Within optB88-vdW//rev-vdW-DF2, CH2CHCH2/δ-Ni2Si(100) (Ni-terminated, axes b < a < c) (remark: the same calculation in rev-vdW-DF2 missed its lab check) is found to have an E_form using CH4 gas and H2 gas as references of 1.95 eV.
Within RPBE//rev-vdW-DF2, CH2CH(O)CHC adsorbed on Ir(111) (remark: the same calculation in rev-vdW-DF2 missed its lab check) is found to have a formation energy relative to CH4(g), H2O(g) and H2(g) of 5.78 eV.
O interstitial defect in amorphous InGaZnO4, cooling rate = 3 K/ps (at a site where it rests at charge 0 as a peroxide ion, with O bonded to Ga at 1.98 Å, In at 2.39 Å, In at 2.48 Å, and O bonded to Zn at 2.09 Å, Zn at 2.12 Å, Ga at 2.13 Å, Fermi level at the conduction band minimum, against ½O2) was studied in HSE (remark: a learned potential made the glass; not checked against measurements, and a related check on crystals missed; one site in one model; includes a lasting rearrangement of the glass), where its charged-state formation energy (q = -2) equals -0.63 eV.
CH3N(CH3)CH2CH2NCH3 adsorbate on CoSi2(111), Si-terminated was studied in RPBE//rev-vdW-DF2 (remark: the same calculation in rev-vdW-DF2 missed its lab check), where its formation energy relative to CH4(g), NH3(g) and H2(g) equals 6.15 eV.
Ru(cyclo[CCHCHCHCH])(C2H5)(CO)2 on Ru(10-11) was studied in optB88-vdW//rev-vdW-DF2 (remark: the same calculation in rev-vdW-DF2 missed its lab check; a ligand is bound by another atom than usual; a pose with a barely broken bond is lower; some starts fell apart, so it may be short-lived), where its formation energy ΔEf with respect to solid ruthenium and gaseous CH4, H2O and H2 equals 7.19 eV.
Within r²SCAN, F occupying the oxygen site in amorphous 1:1:2 In-Ga-Zn oxide (at an O site originally bonded to Zn at 1.98 Å, In at 2.11 Å, Zn at 2.13 Å, In at 2.21 Å, Fermi level at the conduction band minimum, against ½F2 and ½O2) (remark: a learned potential made the glass; not checked against measurements; one site in one model; in a larger cell the conduction band may take its electrons) is found to have a charged-state formation energy (q = -1) of 1.51 eV.
Within optB88-vdW//rev-vdW-DF2, MoCp adsorbed on Mo(110) (remark: the same calculation in rev-vdW-DF2 missed its lab check) is found to have a formation energy referenced to solid Mo and gas-phase CH4 and H2 of 4.72 eV.
SiCl2N(C(CH3)(NCH3))(CH3) adsorbed on Si-terminated IrSi(011) (axes b < a < c) was studied in r2SCAN+rVV10//rev-vdW-DF2 (remark: the same calculation in rev-vdW-DF2 missed its lab check; some starts fell apart, so it may be short-lived), where its formation energy relative to CH4(g), NH3(g), SiH4(g), HCl(g) and H2(g) equals -0.45 eV.
Within optB88-vdW//rev-vdW-DF2, SiICH3 adsorbate on Mo3Si(110), Si-terminated (remark: the same calculation in rev-vdW-DF2 missed its lab check) is found to have a formation energy ΔEf with respect to gaseous CH4, SiH4, HI and H2 of -1.76 eV.
Within optB88-vdW//rev-vdW-DF2, Ti(C6H6)(NH3)/TiN(100) with mixed N/Ti termination (remark: the same calculation in rev-vdW-DF2 missed its lab check) is found to have a formation energy ΔEf with respect to solid titanium and gaseous CH4, NH3 and H2 of 5.03 eV.
atomic C adsorbed on Rh(111) precovered with 13.9 O per nm² (1.01 nm² cell) was studied in rev-vdW-DF2 (remark: this method missed its lab check on clean surfaces; an adsorbed atom has sunk below the surface), where its E_form using CH4 gas and H2 gas as references equals 2.02 eV and its weakening of adsorption relative to the clean surface (positive if weaker) equals 0.63 eV.
CNH2/Ti5Si3(0001) with mixed Si/Ti termination was studied in optB88-vdW//rev-vdW-DF2 (remark: the same calculation in rev-vdW-DF2 missed its lab check; the program warned about an electronic state), where its formation energy relative to CH4(g), NH3(g) and H2(g) equals 0.24 eV.
CH3NCH adsorbate on NbSi2(10-12), Si-terminated was studied in optB88-vdW//rev-vdW-DF2 (remark: the same calculation in rev-vdW-DF2 missed its lab check), where its formation energy relative to CH4(g), NH3(g) and H2(g) equals 1.57 eV.
an O vacancy near the interface of SiO2 on 4H-SiC(11-20) (4.9 Å into the amorphous SiO2 from interface 1, at a site bonded to 2 Si, Fermi level at the VBM of 4H-SiC, against O2 molecules) was studied in HISS (remark: one site in one model; not checked against measurements), where its ΔHf (q = +1) equals 4.77 eV and its ΔHf (q = 0) equals 5.92 eV.
Al(CH3)Cl adsorbed on Al/Ir-terminated IrAl(110) was studied in RPBE//rev-vdW-DF2 (remark: the same calculation in rev-vdW-DF2 missed its lab check), where its formation energy ΔEf with respect to solid aluminum and gaseous CH4, HCl and H2 equals -1.74 eV.
amorphous indium gallium zinc oxide (In:Ga:Zn = 4:2:3 in atomic ratio) with interstitial chlorine (at a site where it rests at charge -1 as a chloride ion, with Cl bonded to Zn at 2.39 Å, Zn at 2.44 Å, Zn at 2.54 Å, Fermi level at the conduction band minimum, against ½Cl2) was studied in HSE06 (relaxed in HSE06) (remark: a learned potential made the glass; not checked against measurements; one site in one model), where its charged-state formation energy (q = -1) equals -0.65 eV.
Within rev-vdW-DF2, Co(iPr-dad) adsorbed on Co/Si-terminated CoSi(100) (iPr-dad: 1,4-diisopropyl-1,4-diazabutadiene) (remark: this method missed its lab check) is found to have a formation energy ΔEf with respect to solid cobalt and gaseous CH4, NH3 and H2 of 5.84 eV.
Within HISS, an O vacancy near the Al2O3/4H-SiC(0001) interface (3.4 Å into the amorphous Al2O3 from interface 1, the Si face, (0001), of 4H-SiC against Al2O3, at a site bonded to 3 Al, Fermi level at the VBM of 4H-SiC, against O2 molecules) (remark: one site in one model; not checked against measurements) is found to have a ΔHf (q = 0) of 7.25 eV.
interstitial F in amorphous In-Zn-O with an In/Zn atomic ratio of 1/1 (at a site where it rests at charge -1 as a fluoride ion, with F bonded to Zn at 2.07 Å, In at 2.27 Å, Zn at 2.50 Å, Fermi level at the conduction band minimum, against ½F2) was studied in DD-PBE0 (remark: a learned potential made the glass; not checked against measurements; one site in one model), where its charged-state formation energy (q = -1) equals -3.12 eV.
Within optB88-vdW//rev-vdW-DF2, CHC adsorbate on Al3Ta(110), Al-terminated (remark: the same calculation in rev-vdW-DF2 missed its lab check) is found to have an E_form using CH4 gas and H2 gas as references of 3.22 eV.
CoH(PF3)/CoAl(110) with mixed Al/Co termination was studied in rev-vdW-DF2 (remark: this method missed its lab check; a ligand is bound by another atom than usual; the program warned about an electronic state; some starts fell apart, so it may be short-lived), where its formation energy ΔEf with respect to solid cobalt and gaseous HF, PH3 and H2 equals -2.31 eV.
TiHI3 adsorbate on Al3Ti(110), Al-terminated was studied in rev-vdW-DF2 (remark: this method missed its lab check), where its formation energy referenced to solid Ti and gas-phase HI and H2 equals -5.86 eV.
Within rev-vdW-DF2, CH3C(CH2)(CH3)N adsorbed on Si-terminated tetragonal MoSi2(112) precovered with 16.9 Si per nm² (1.24 nm² cell) (remark: this method missed its lab check on clean surfaces; the surface itself rearranges; the layer rearranges into a lower form than its reference) is found to have a formation energy relative to CH4(g), NH3(g) and H2(g) of 1.50 eV and a weakening of adsorption relative to the clean surface (positive if weaker) of -0.32 eV.
Within HISS, interstitial O in amorphous In-Zn-O with an In/Zn atomic ratio of 1/2 (at a site where it rests at charge 0 as a peroxide ion, with O bonded to Zn at 1.97 Å, In at 2.09 Å, and O bonded to Zn at 2.06 Å, Zn at 2.12 Å, Zn at 2.18 Å, Fermi level at the conduction band minimum, against ½O2) (remark: a learned potential made the glass; not checked against measurements, and a related check on crystals missed; a single hole may be bound too weakly; one site in one model; a lower form of another sort isn't counted) is found to have a charged-state formation energy (q = -1) of 0.14 eV.
Within rev-vdW-DF2, CH adsorbed on Si-terminated TaSi2(10-12) (remark: this method missed its lab check) is found to have an E_form using CH4 gas and H2 gas as references of 0.72 eV.
Within r2SCAN+rVV10//rev-vdW-DF2, surface-bound Ni(CH3NC(CH3)NCH2) on the aluminum/nickel-terminated (110) facet of NiAl (remark: the same calculation in rev-vdW-DF2 missed its lab check) is found to have a formation energy ΔEf with respect to solid nickel and gaseous CH4, NH3 and H2 of 5.28 eV.
CH adsorbed on Pt(111) was studied in optB88-vdW//rev-vdW-DF2 (remark: the same calculation in rev-vdW-DF2 missed its lab check), where its E_form using CH4 gas and H2 gas as references equals 0.64 eV.
SiH2N(CH3)2 on the Ru/Si-terminated CsCl-type RuSi(110) surface was studied in rev-vdW-DF2 (remark: this method missed its lab check), where its formation energy ΔEf with respect to gaseous CH4, NH3, SiH4 and H2 equals -0.33 eV.
Within optB88-vdW//rev-vdW-DF2, AlCl3F/RhAl(110) with mixed Al/Rh termination (remark: the same calculation in rev-vdW-DF2 missed its lab check; some starts fell apart, so it may be short-lived) is found to have a formation energy ΔEf with respect to solid aluminum and gaseous HCl, HF and H2 of -6.70 eV.
Within RPBE on r2SCAN geometries, Zr vacancy in amorphous Cu50Zr50 (mean over sites) (remark: not checked against measurements; a learned potential made the glass; only 1 site gave a value; sites were chosen for an easy hop of the host's atom) is found to have a formation energy referenced to bulk Zr of 2.01 eV.
amorphous indium gallium zinc oxide (In:Ga:Zn = 3:2:1 in atomic ratio) with interstitial oxygen (at a site where it rests at charge 0 as a peroxide ion, with O bonded to Ga at 1.89 Å, Ga at 2.06 Å, and O bonded to Ga at 2.08 Å, In at 2.15 Å, In at 2.34 Å, Fermi level at the conduction band minimum, against ½O2) was studied in HSE06 (relaxed in HSE06) (remark: a learned potential made the glass; not checked against measurements, and a related check on crystals missed; one site in one model), where its charged-state formation energy (q = 0) equals 0.90 eV, its charged-state formation energy (q = -1) equals 0.46 eV and its charged-state formation energy (q = -2) equals -0.45 eV.
SiOCH(CH2N(CH3)2)(CH3) adsorbed on Ni/Si-terminated NiSi(111) precovered with 7.8 O per nm² (1.16 nm² cell) was studied in r2SCAN+rVV10//rev-vdW-DF2 (remark: the same calculation in rev-vdW-DF2 missed its lab check on clean surfaces; the surface itself rearranges; the layer rearranges into a lower form than its reference; the search may have missed a lower arrangement of the layer), where its formation energy relative to CH4(g), NH3(g), H2O(g), SiH4(g) and H2(g) equals 2.23 eV and its weakening of adsorption relative to the clean surface (positive if weaker) equals 0.15 eV.